First-principles data

Er1 K1 S2 (R-3m, #166) by HSEsol (remark: not the ground state) → maximum atom-resolved spin moment 2.996 Bohr magnetons
Be4 Cd1 Te5 (I-4m2, #119), uniaxial strain ∥ [001]: -1.6% by PBEsol (remark: without LO-TO splitting) → highest Γ-point phonon frequency 515 1/cm
In1 Nb1 Ta1 (I4mm, #107) by AM05 → D(E) averaged from about 0.2 eV below to about 0.2 eV above EF 0.748 states/eV per atom, ⟨vF⟩ 3.671 10⁵ m/s
B4 Zr3 (Immm, #71) by r²SCAN-L → D(E) averaged from about 0.2 eV below to about 0.2 eV above EF 0.459 states/eV per atom
Ge1 Se4 Sn3 (Pm, #6) by LDA (remark: without LO-TO splitting) → highest Γ-point phonon frequency 202 1/cm
CaThBr6 (C2/m) by optB86b-vdW (remark: doubtful: it includes the strain energy of another functional's geometry) → E_form -2.14 eV/atom
Al3 Ba1 Mg1 (I-4m2, #119), uniaxial strain ∥ [100]: +2% by PBEsol+D3(BJ) → D(E) averaged from about 0.2 eV below to about 0.2 eV above EF 0.359 states/eV per atom, energy relative to the unstrained structure 2.313 meV/atom, uniaxial stress (tension positive) 1.505 GPa
ScNb2Zn6 (P6/mmm) by PBEsol (remark: without LO-TO splitting) → highest Γ-point phonon frequency 264 1/cm
Mo1 Nb3 S8 (R3m, #160) by r2SCAN (remark: doubtful: it includes the strain energy of another functional's geometry) → energy relative to the composition-weighted average of MoS2 and NbS2 in their R3m forms 6.283 meV/atom
As3 Ga2 In2 Sb1 (P3m1, #156), at a pressure of 1 GPa by r2SCAN (remark: without LO-TO splitting) → highest Γ-point phonon frequency 255 1/cm
Fe2 Hf3 Ni1 (P4/mmm, #123), uniaxial strain ∥ [100]: +1% by PBEsol → lowest Γ-point phonon frequency excluding acoustic modes (imaginary reported as negative) 61.54 1/cm
Ag1 S2 Sc1 (P-4m2, #115) by r²SCAN+SOC → electron effective mass m* 1.49 m0
SrZrN2 (P4/nmm) by HSE06 → calculated band gap 2.32 eV
Cl6 Cs1 Li2 Rh1 (R-3, #148) by vdW-DF3-opt2 (remark: doubtful) → hole effective mass (harmonic mean over directions) 3.384 m0
Ag1 Pd1 Sc1 (Cmcm, #63) by PBEsol → lowest Γ-point phonon frequency excluding acoustic modes (imaginary reported as negative) 60.28 1/cm
CaO (burnt lime) (P63/mmc, #194), biaxial ε∥ = +0.75%, (0001) plane by r²SCAN+D4 → static dielectric constant ε0 13.0; vs lab value: unstrained CaO (Fm-3m): static permittivity = 11.6
Al3 C1 N2 Zr6 (C2/m, #12) by HSE06 → calculated band gap 0.00 eV
SrSi2 (strontium disilicide) (P4/nmm, #129) by r2SCAN → crystal density 3.346 g/cm³, average nearest-neighbor distance ⟨dNN⟩ 2.748 angstrom, cell parameter a 4.564 angstrom, c-axis lattice parameter 6.850 angstrom, mean distance between the silicon site and the 4 closest atoms 2.540 angstrom; vs lab value: SrSi2 (phase not stated): density = 3.35 g/cm³ (cubic)
two-layer pseudowollastonite (CaSiO3) (C2/c) by GW (G₀W₀@r²SCAN) → calculated minimum direct energy gap 7.470 eV
HgZn3S2Se2 (Pm) by AM05 → electron effective mass m* 0.09 m0
alpha-stannous sulfide, uniaxial strain ∥ [010]: -1.5% by LDA (remark: doubtful: it relaxed to a cell whose proportions differ from the given one's by over 8%) → energy relative to the unstrained structure 1.166 meV/atom, uniaxial stress (tension positive) -1.031 GPa
Rb2Cu2SeTe (P-6m2) by HSE06 → E_form -0.76 eV/atom
Fe2CoPd2Ni (P4mm) by HSE06 → atomic volume 13.3 A^3/atom
ZnGa2O4 (zinc gallium oxide) (Cmcm, #63) by r2SCAN → electron effective mass m* 0.23 m0
Cu3 O4 Sr1 (P4/mmm, #123) by HSE06 (remark: doubtful) → atomic volume 13.5 A^3/atom
Ga1 O6 Y3 (Cmc21, #36), at a pressure of 12 GPa by r2SCAN → lowest Γ-point phonon frequency excluding acoustic modes (imaginary reported as negative) 96.52 1/cm
Ag4 As2 Ba1 (R-3m, #166) by PBEsol → lowest Γ-point phonon frequency excluding acoustic modes (imaginary reported as negative) 49.30 1/cm
GaAl3Sb4 (P-4m2) by SCAN → atomic volume 29.2 A^3/atom
Ir1 Nd1 Si3 (I4mm, #107) by PBEsol+SOC → D(E) averaged from about 0.2 eV below to about 0.2 eV above EF 1.059 states/eV per atom, maximum atom-resolved spin moment 2.946 Bohr magnetons, maximum absolute site-resolved orbital moment m_orb 2.020 Bohr magnetons
MgHgTe2 (P-4m2), -1% biaxial strain in the (001) plane by PBEsol → lowest Γ-point phonon frequency excluding acoustic modes (imaginary reported as negative) 27.93 1/cm
C1 Cr1 N2 W2 (C2, #5), at a pressure of 5 GPa by PBEsol+DMFT → maximum long-time d-shell magnetic moment in the paramagnetic phase 0.814 Bohr magnetons, largest instantaneous d-electron local moment 2.080 Bohr magnetons, mass enhancement factor 1.647
Ti4N3 (Cmmm), -2.25% uniaxial strain along [010] by PBEsol+DMFT → calculated band gap 0.00 eV